Simulation summary

1. ScGeTe (P4/nmm): DFT (r2SCAN) per-atom electron population of the occupied Sc(3d) states 1.9, mean energy of the filled scandium 3d states measured from the Fermi level -1.97 eV, per-atom electron population of the occupied Ge(4s) states 1.5, mean energy of the filled germanium 4s states measured from the Fermi level -8.03 eV, per-atom electron population of the occupied Ge(4p) states 2.8, per-atom electron population of the occupied Te(5s) states 1.8